Calculated properties

adsorbate-free Cu (111) facet, surface Cu atom (bonded to H and 9 Cu, and to Si of the adsorbate; level with the adsorbate-free surface's top heavy atom; one of 3 alike) beside intact adsorbed Si3H8, adsorbed at a surface density of 1.14 × 10¹⁴ per cm² by RPBE ΔSCF on r2SCAN+rVV10 geometries (remark: its lab check passed, but had no case like this; partly dissociated, with a bond stretched by over 18%) => core-level Cu 2p3/2 binding energy (from the Fermi level, calibrated to one measured line) 933.24 eV, core-level Cu 2p3/2 binding-energy shift (relative to the substrate's own line) 0.43 eV
amorphous Ga-Zn-O with Ga:Zn = 1:1, O atom (bonded to 1 Ga and 2 Zn; 2.99 Å from the defect) (the lower in coupling of 2 such) at an O vacancy holding one H (charge -1; as H on metal; the missing O was bonded to 2 Ga and 2 Zn; nearest metals Zn at 1.9 Å, Ga at 2.1 Å, Ga at 2.1 Å, Zn at 2.2 Å and Zn at 3.2 Å) by LAK on r2SCAN geometries (remark: such values missed their lab check; a learned potential made the glass; metals trap two of the electrons, and in HSE06 such forms are almost never as stable as charge +1; the sign means little, as η is near 1) => quadrupole coupling C_Q of ¹⁷O -4.59 MHz
H at the Rh(111)/TaN(0001) coincidence interface with N-terminated WC-type TaN, site of lowest segregation energy, one solute atom per 1.00 nm², near-coincidence match of 16:13 surface cells, in-plane rotation 13.9°, misfit accommodated by straining TaN 1.5% and 1.5% by DFT (r2SCAN) (remark: an idealized interface, with no sites tried inside the TaN) => shortest H-Rh distance from the solute 1.80 Å, Bader charge of the H solute -0.12 e, Voronoi volume of the H solute 11.8 Å³
Br-loss channel forming CoClBr⁻ in DEA to gaseous CoClBr₂ by ωB97M-V//ωB97X-D3(BJ) (remark: not checked against measurements; unsure, as CCSD(T) disagrees) => thermochemical threshold energy at 0 K -1.60 eV
the reaction SiH3Br* → SiH2Br* + H* on W(110) by harmonic transition-state theory on RPBE//rev-vdW-DF2 (remark: it probably has a faster way to split) => log10 of the forward rate constant in s⁻¹ (200 °C) 12.9, log10 of the forward rate constant in s⁻¹ (300 °C) 12.9, log10 of the forward rate constant in s⁻¹ (400 °C) 12.9, log10 of the backward rate constant in s⁻¹ (300 °C, per site at unit coverages) 9.2, log10 of the reaction probability per collision from the gas (300 °C) 0.0
α-cristobalite SiO₂(101) surface with 4.9 single silanol groups per nm², O atom (in a molecule with no bond to the surface; bonded to C; accepting 2 H bonds from O) of intact adsorbed 2,2,6,6-tetramethyl-3,5-heptanedione (enol), adsorbed at a surface density of 0.61 × 10¹⁴ per cm² by r2SCAN ΔSCF on r2SCAN+rVV10 geometries (remark: its lab check passed, but had no case like this) => core-level O 1s binding energy (from the vacuum level of the adsorbate-free surface, calibrated to one measured line) 537.77 eV, core-level O 1s binding-energy shift (relative to the substrate's own line) -0.21 eV, initial-state part of the O 1s shift (relative to the substrate's own line) 0.44 eV, final-state (screening) part of the O 1s shift (relative to the substrate's own line) -0.65 eV
amorphous-phase ZrO₂, reaction Zr-O + H2O → Zr-OH + H-O of one molecule with one Zr-O bond, at the product geometry, for one 2.02 Å bond chosen as representative, which had 7 O around the attacked Zr and 3 Zr around the leaving O, at 107° and 145° to the bond by r2SCAN+rVV10 (remark: a learned potential made the glass; other bonds change too; the attacked bond doesn't fully break) => Bader charge of the attacked Zr 2.67 e, Bader charge of the leaving O -1.33 e, Bader charge of the molecule's O -1.30 e, Bader charge of the transferred H 0.68 e
unsupported (100) thin film of brookite-phase TiO₂ with 6 cation layers, HF adsorbed on both surfaces at 1 per 28 Å² each, indexed to lattice parameters 9.2, 5.4 and 5.1 Å by r2SCAN+rVV10 (remark: not checked against measurements; sensitive to the arrangement of H; the k-mesh can miss a band edge) => ionisation energy (mean of both faces) 8.24 eV, electron affinity (mean of both faces) 5.49 eV, theoretical band gap (counting any surface states) 2.75 eV
a-Si₃N₄ with 4.3 NH₂/nm² and 4.3 NH/nm², reaction N-H* + Ru(tmm)(CO)3 → N-Ru(CO)3(tmm·H)* (Ru(tmm)(CO)3 = tricarbonyl(trimethylenemethane)ruthenium) at a full inhibitor layer of HCOOH (bound by HCOOH + NH2* → CHO2* + NH3; 4.3 per nm²), surface cell area 1.16 nm² by optB88-vdW//r2SCAN+rVV10 (remark: not checked against measurements; from a constrained structure, not a true saddle; its edge-sharing tetrahedra may be unusually reactive; one patch of a glass that a learned potential made; the slab has a lower form; the true top may be higher) => transition-state energy (relative to the separated reactants) 0.60 eV, activation barrier (from the adsorbed state) 1.40 eV, shift of the transition-state energy by the inhibitor (inhibited less uninhibited surface, each at its best site) 0.47 eV
decomposition CH₂CNH* → CH₂CN* + H* over Si-terminated IrSi(011), indexed with b < a < c by r2SCAN+rVV10//rev-vdW-DF2 (remark: not checked against measurements) => reaction energy (each species adsorbed separately) 0.42 eV
low-density a-InGaZnO₄ model with ρ = 5.53 g·cm⁻³, O atom (bonded to 3 Ga and 1 Zn; 2.51 Å from the defect) at an O vacancy holding one H (charge -1; as H on metal; the missing O was bonded to 1 In, 1 Ga and 2 Zn; nearest metals Zn at 1.9 Å, Ga at 1.9 Å, In at 2.3 Å, Zn at 2.4 Å and Ga at 3.5 Å) by LAK on r2SCAN geometries (remark: such values missed their lab check; a learned potential made the glass; it may ionize in a larger cell; metals trap two of the electrons, and in HSE06 such forms are almost never as stable as charge +1) => quadrupole coupling C_Q of ¹⁷O 4.60 MHz
4H-silicon carbide (No. 186), defect pair of a H interstitial and P incorporated on the Si sublattice (Hᵢ–P_{Si}), 4H polytype, charge +1, spin 1/2, on the hexagonal site of Si, about C3v symmetry, nucleus: H with 1 C at 1.09 Å and 1 P at 1.75 Å, part of the defect, 1.75 Å from the atom with the most spin by DD-PBE0 on HSE06 geometries (remark: this charge is never the stable one) => isotropic ¹H hyperfine coupling a -9.70 MHz, axial ¹H hyperfine coupling b (A∥ = a + 2b) 13.3 MHz, net spin on the atom (in its Voronoi cell) 0.040 electrons